Calculated properties

According to DFT (PBEsol), Ba2ZrTiO6 (space group #123) (P = 2 GPa) has an average electron effective mass of 0.67 m0.